With r²SCAN, we obtain for LaNi2GeSb [P4/nmm] an average volume per atom of 19 Å³/atom.
Calculations on InMnGaBr6 [P312] with PBEsol yield an average volume per atom of 31 Å³/atom.